With r²SCAN+rVV10, we obtain for Ge3TaSb23Se43 in R3 an enthalpy of formation of -0.2 eV/atom.
With r2SCAN, we obtain for Fe₂Al₂Si₃ in C2/m, No. 12 an enthalpy of formation of -0.2 eV/atom.
Calculations on LiMgCdAlTe₄ in I4̄, No. 82 with r²SCAN+rVV10 yield an enthalpy of formation of -0.8 eV/atom.
With r²SCAN+rVV10, we obtain for Ni₃FeV₄Te₈ in Pm, No. 6 an enthalpy of formation of -0.4 eV/atom.
With r2SCAN, we obtain for La2Cr2B3 in C2/m an enthalpy of formation of -0.3 eV/atom.
With r2SCAN, we obtain for W₂CuSn in P3, No. 143 an enthalpy of formation of 0.1 eV/atom.
Calculations on GaSiBO5 in Pnma with r2SCAN yield an enthalpy of formation of -2.5 eV/atom.
With r²SCAN+rVV10, we obtain for TiTeF₈ in P2₁, No. 4 an enthalpy of formation of -2.9 eV/atom.
With r²SCAN+U+rVV10, we obtain for TiTaF₇ in C2/m, No. 12 an enthalpy of formation of -3.5 eV/atom.
With r2SCAN, we obtain for Ni₃Pt₄ in R3, No. 146 an enthalpy of formation of -0.1 eV/atom.
Calculations on Cu₃GaO₆ in R3, No. 146 with r2SCAN yield an enthalpy of formation of -0.9 eV/atom.
With r2SCAN, we obtain for SiI₃ in R3̄, No. 148 an enthalpy of formation of -0.4 eV/atom.
Calculations on Mg₃W₅Ag₂ in P4/mmm, No. 123 with r2SCAN yield an enthalpy of formation of 0.1 eV/atom.
With r2SCAN, we obtain for Be4Al7BO16 in P1 an enthalpy of formation of -3.1 eV/atom.
With r²SCAN+U, we obtain for MnFeSc₂O₆ in R3m, No. 160 an enthalpy of formation of -2.9 eV/atom.
With r²SCAN+rVV10, we obtain for CoGa2S4 in P-3m1 an enthalpy of formation of -0.7 eV/atom.
Calculations on LaF₂ in I4/mmm, No. 139 with r2SCAN yield an enthalpy of formation of -3.8 eV/atom.
With r²SCAN+U, we obtain for CaNiIn₂O₅ in Pnma, No. 62 an enthalpy of formation of -2.1 eV/atom.
Calculations on Sb₃Te₅ in Cm, No. 8 with r²SCAN+rVV10 yield an enthalpy of formation of -0.1 eV/atom.
Calculations on ScNi₄P₂ in R3̄m, No. 166 with r2SCAN yield an enthalpy of formation of -0.7 eV/atom.
With r²SCAN+rVV10, we obtain for FeTa2Te6 in C2/m an enthalpy of formation of -0.2 eV/atom.
Calculations on Y₃Sc₄Zr₃Rh₆B₁₄ in P6/mmm, No. 191 with r2SCAN yield an enthalpy of formation of -0.9 eV/atom.
With r2SCAN, we obtain for SrZr₂NbN₅ in Pnma, No. 62 an enthalpy of formation of -1.5 eV/atom.
With r2SCAN, we obtain for Ti₃Nb₂Sb in C2/m, No. 12 an enthalpy of formation of -0.2 eV/atom.